Experiment gives K2O (Fm-3m) a formation enthalpy of -363 kJ/mol (cubic). Within DFT (r2SCAN), antifluorite potassium monoxide is found to have a formation energy of -1.17 eV per atom.
LiMg8ScO10 (Cmmm) was studied in DFT (r2SCAN), where its formation energy equals -3.01 eV per atom.
Within r²SCAN+rVV10, layered perovskite LiO4TiY (P-421m) is found to have a formation energy of -3.39 eV per atom.
calcium palladium hydride (Ca2Pd2H) (I4/mmm) was studied in DFT (r2SCAN), where its formation energy equals -0.64 eV per atom.